DFT results

harmonic transition-state theory on rev-vdW-DF2 predicts that the conversion of adsorbed CH3 and adsorbed oxygen into adsorbed CH2 and adsorbed OH on Ir(100) (remark: this method missed its lab check on barriers; a lower minimum lies just before the saddle) has a log10 of the site-normalized forward rate constant in s⁻¹ at unit coverages, 200 °C of 5.8, a log10 of the site-normalized forward rate constant in s⁻¹ at unit coverages, 300 °C of 7.0 and a log10 of the site-normalized forward rate constant in s⁻¹ at unit coverages, 400 °C of 7.9.
harmonic transition-state theory on optB88-vdW//rev-vdW-DF2 predicts that the CCCHC(CF)O* → CCCHC(C)O* + F* step on a θ-CuAl2(101) slab with mixed Al/Cu termination (remark: the same calculation in rev-vdW-DF2 missed its lab check on barriers; the surface itself rearranges) has a base-10 logarithm of the forward reaction rate constant in s⁻¹ at 200 °C of 6.2, a base-10 logarithm of the forward reaction rate constant in s⁻¹ at 300 °C of 7.3, a base-10 logarithm of the forward reaction rate constant in s⁻¹ at 400 °C of 8.0 and a log₁₀(k_−1/s⁻¹), reverse step, per site with θ = 1 for each reacting adsorbate, T = 300 °C of -11.5.
harmonic transition-state theory on rev-vdW-DF2 gives the reaction MoH2Cp2* → MoHCp2* + H* on Mo(110) precovered with 11.4 O per nm² (1.75 nm² cell) (remark: this method missed its lab check on clean surfaces' barriers; an adsorbate's ring lies on the surface, and has nearly left its metal; the layer has a lower arrangement that the search missed; the barrier may be far too high, as the path may not begin at the reactant's lowest pose; the layer rearranges into a higher form than its reference, and a lower one may exist; only an estimate, as no saddle converged; may be too fast, as any rise to the separated fragments isn't counted) a base-10 logarithm of the forward reaction rate constant in s⁻¹ at 200 °C of 5.4, a base-10 logarithm of the forward reaction rate constant in s⁻¹ at 300 °C of 6.8 and a base-10 logarithm of the forward reaction rate constant in s⁻¹ at 400 °C of 7.8.
harmonic transition-state theory on RPBE//rev-vdW-DF2 predicts that the reaction Rh(hfac)(CO)2* → Rh(CF3C(O)CC(CF3)O)(CO)2* + H* on Rh(211) precovered with 5.6 Al per nm² (1.78 nm² cell, hfac: hexafluoroacetylacetonate) (remark: it may split as it lands; the barrier may be too low, as DFT didn't follow the whole path; may be too fast, as any rise to the separated fragments isn't counted) has a base-10 logarithm of the forward reaction rate constant in s⁻¹ at 200 °C of -11.0, a base-10 logarithm of the forward reaction rate constant in s⁻¹ at 300 °C of -6.7 and a base-10 logarithm of the forward reaction rate constant in s⁻¹ at 400 °C of -3.6.
harmonic transition-state theory on optB88-vdW//rev-vdW-DF2 predicts that CH2CCH* → CH2C* + CH* on Al/Ru-terminated RuAl(110) (remark: the same calculation in rev-vdW-DF2 missed its lab check on barriers) has a base-10 logarithm of the forward reaction rate constant in s⁻¹ at 200 °C of 3.8, a base-10 logarithm of the forward reaction rate constant in s⁻¹ at 300 °C of 5.4, a base-10 logarithm of the forward reaction rate constant in s⁻¹ at 400 °C of 6.6 and a log₁₀(k_−1/s⁻¹), reverse step, per site with θ = 1 for each reacting adsorbate, T = 300 °C of 0.8.
harmonic transition-state theory on optB88-vdW//rev-vdW-DF2 predicts that the surface reaction CH2CCH2_ads → CH2CCH_ads + H_ads on single-crystal Pt(111) (remark: the same calculation in rev-vdW-DF2 missed its lab check on barriers) has a base-10 logarithm of the forward reaction rate constant in s⁻¹ at 200 °C of 5.0, a base-10 logarithm of the forward reaction rate constant in s⁻¹ at 300 °C of 6.4, a base-10 logarithm of the forward reaction rate constant in s⁻¹ at 400 °C of 7.4, a log₁₀(k_−1/s⁻¹), reverse step, per site with θ = 1 for each reacting adsorbate, T = 300 °C of 6.3 and a log10 of the reactive sticking probability at 300 °C of 0.0.
harmonic transition-state theory on RPBE//rev-vdW-DF2 predicts that the surface reaction CH* → C* + H* over the Al-terminated (100) plane of NiAl has a base-10 logarithm of the forward reaction rate constant in s⁻¹ at 200 °C of -3.0, a base-10 logarithm of the forward reaction rate constant in s⁻¹ at 300 °C of -0.1, a base-10 logarithm of the forward reaction rate constant in s⁻¹ at 400 °C of 1.9 and a log₁₀(k_−1/s⁻¹), reverse step, per site with θ = 1 for each reacting adsorbate, T = 300 °C of -0.6.
harmonic transition-state theory on RPBE//rev-vdW-DF2 gives the reaction Hf(NH2)F* → Hf(NH2)* + F* on Hf/N-terminated HfN(100) a base-10 logarithm of the forward reaction rate constant in s⁻¹ at 200 °C of -4.6, a base-10 logarithm of the forward reaction rate constant in s⁻¹ at 300 °C of -1.5, a base-10 logarithm of the forward reaction rate constant in s⁻¹ at 400 °C of 0.6 and a log₁₀(k_−1/s⁻¹), reverse step, per site with θ = 1 for each reacting adsorbate, T = 300 °C of 5.2.